Compound, Symmetry, System, Functional, Remark, Result
zircon-type HfO₄Si, -, "oxygen vacancy defect, total magnetization (μB): 1 for q = -1, 0 for q = -2", HISS, one charge is never the lowest (negative U); the spin is unsure; a lower electronic state was found; such values missed their lab check, emission FWHM at 0 K for hole capture in charge state -2 0.51 eV
gaseous LaMe, -, name: methyllanthanum, r²SCAN-D4//ωB97X-D3(BJ), -, relative electronic energy of the triplet (singlet = 0) 0.03 eV
"InGaZnO₄ (amorphous, low density, 5.24 g/cm³)", -, "Zn atom (bonded to 4 O; 3.64 Å from the defect) at interstitial H (charge +1; as a hydroxyl; nearest metals In at 2.6 Å, In at 2.7 Å, In at 2.7 Å, Zn at 2.7 Å and Zn at 3.6 Å)", DFT-r2SCAN, "such values missed their lab check; a learned potential made the glass; the sign means little, as η is near 1", C_Q (e²qQ/h) of ⁶⁷Zn 24.1 MHz; η (EFG) 0.96
"SiOCH model surface of methylated a-SiO₂ (2.8 Si-CH₃/nm², 1.4 OH/nm²)", -, "reaction O-H* + Ru(C6H6)(chd) → O-Ru(C6H6)(chd·H)* (Ru(C6H6)(chd) = (benzene)(1,3-cyclohexadiene)ruthenium) at a full inhibitor layer of bis(dimethylamino)dimethylsilane (bound by SiMe2(NMe2)2 + H* → SiC4H12N* + C2H7N; 0.7 per nm²), 1.45 nm² surface unit cell", r²SCAN+rVV10, a spectator ligand has slipped on or left its metal; one patch of a glass that a learned potential made; the slab may have a lower form, net Bader charge of the reacting O atom at the TS -1.47 e; net Bader charge of the reacting H atom at the TS 0.31 e; net Bader charge of the reacting Ru atom at the TS 0.77 e; net Bader charge of the reacting C atom at the TS -0.17 e
"Ga,Ta-codoped polar orthorhombic HfO₂ (Pca2₁) with 12.5% Ga and 12.5% Ta on the cation sites", -, "fully relaxed, single Hf₂₄Ga₄Ta₄O₆₄ SQS", DFT (LDA), not checked against measurements, cell parameter a 5.187 angstrom; b-axis lattice parameter 4.925 angstrom; c 4.966 angstrom
the gas-phase ligand exchange MoH2Cp2 + Zn(C2H5)2 → MoH(C2H5)Cp2 + ZnH(C2H5), -, -, PBE0-D3(BJ)//ωB97X-D3(BJ), not checked against measurements, ΔH_rxn at 298 K 51.4 kJ mol⁻¹
aqueous equilibrium [Fe(CN)4(H2O)2]⁻ + CN⁻ ⇌ [Fe(CN)5(H2O)]²⁻ + H2O, -, "ligand, in any protonation state: cyanide", ωB97M-V/SMD//B3LYP-D4 with 12 explicit outer waters, this method missed its lab check; the method's mean absolute error on like measurements is 1.8 log units, log₁₀ K_bind (25 °C) 10.6; standard Gibbs free energy of reaction at 25 °C -60.7 kJ mol⁻¹
amorphous In-Zn mixed oxide with a molar In-to-Zn ratio of 1:3, -, "O atom (bonded to 1 In and 3 Zn; 3.79 Å from the defect) at interstitial H (charge -1; as H on metal; nearest metals Zn at 1.6 Å, Zn at 1.8 Å, Zn at 1.8 Å, Zn at 2.5 Å and Zn at 3.3 Å)", DFT-r2SCAN, "not checked against measurements; a learned potential made the glass; usually not the lowest form at this charge; without the cell's charged background, about 0.2 eV higher per unit of positive charge; with the core hole its sign may differ", initial-state O 1s binding energy relative to the average for oxygen in the defect-free film 0.20 eV; defect-induced initial-state shift in the O 1s binding energy of the same atom -0.26 eV
θ-Al₂O₃, C2/m, "magnesium on the aluminum site, most stable configuration of each charge state", HSEsol, not checked against measurements, "lowest eigenvalue of the elastic dipole tensor in charge state -1, with the Fermi level at the VBM (positive for lattice expansion) 5.8 eV; middle of the three eigenvalues of the elastic dipole P, charge state q = -1, Fermi level pinned at the VBM, P > 0 for expansion 6.0 eV; largest elastic dipole eigenvalue at charge -1, Fermi energy at the valence-band maximum (positive if the lattice expands) 8.3 eV"
adatom of O on free-standing monolayer WS2 (2H) under 2% biaxial compression, -, -, rev-vdW-DF2, not checked against measurements, binding energy of the free neutral atom to the sheet (positive if bound) 3.47 eV
lutetium–thallium neutral-atom pair in isolation, -, "unrestricted formalism, lowest electronic state obtained", scalar-relativistic r²SCAN, -, net unpaired electron count at an internuclear distance of 0.45 Å 2; net unpaired electron count at an internuclear distance of 0.5 Å 2; net unpaired electron count at an internuclear distance of 0.6 Å 2; net unpaired electron count at an internuclear distance of 0.7 Å 0.00; net unpaired electron count at an internuclear distance of 0.8 Å 2; net unpaired electron count at an internuclear distance of 0.9 Å 2
gas-phase reaction Ru(thd)2(CO)2 → Ru(thd)2(CO) + CO, -, "thd: 2,2,6,6-tetramethyl-3,5-heptanedionato", r²SCAN-D4//PBE0-D3(BJ), this method missed its lab check, bond strength as the dissociation enthalpy at T = 298 K 203.7 kJ mol⁻¹
orthorhombic Ga₃Ni₅Sn₂, Cmcm, "r²SCAN geometry, a < c < b setting", PBEsol + Boltzmann transport with a constant mean free path, not checked against measurements, "transverse orbital magnetoresistance ratio averaged over three axes for field times mean free path of 100 T nm 3.1 %; transverse orbital magnetoresistance ratio averaged over three axes for field times mean free path of 1000 T nm 60 %; orbital magnetoresistance with field parallel to current (average of three axes, B times mean free path = 100 T nm) 1.8 %; orbital magnetoresistance with field parallel to current (average of three axes, B times mean free path = 1000 T nm) 23 %"
cubic MgO, Fm-3m, "gallium on the magnesium site, charge +1, atom: Mg with 6 O at 2.08 to 2.20 Å, 4.2 Å from the defect", HSE06 ΔSCF on r²SCAN geometries, "such values missed their lab check, which had only other elements; the frozen core may make Mg's shifts 10 to 20% too large", Mg 2p core-level binding energy shift from the defect-free crystal 0.44 eV
Si–Si bond cleavage in the SiGe cluster model Si(GeH₃)₂(OH)-SiH₃ by HF₂⁻ in aqueous solution, -, "with 3 extra explicit water molecules and 1 M etchant, via an associative route", LC-ωPBE-D3(BJ)/SMD//B3LYP-D4, this method missed its lab check; the vibrations don't confirm a saddle, Gibbs free energy of TS3 (H transfer) relative to the separated reactants at 25 °C 86.4 kJ mol⁻¹
one Ni atom on free-standing monolayer h-BN with a six-atom hole (one ring) whose 6 rim atoms each carry one H, -, -, RPBE on r²SCAN+rVV10 geometries, the same calculation in r2SCAN+rVV10 missed its lab check; the atom pulls one of the sheet's from its place, "Eb at the lowest-energy site, relative to the free atom (positive = bound) 1.16 eV; transition-state energy relative to the isolated atom, for passage through the sheet -0.64 eV; energy at the most stable site relative to an adatom on the pristine sheet -0.73 eV; transition-state energy for passing through the sheet, relative to an adatom on the pristine sheet -0.21 eV"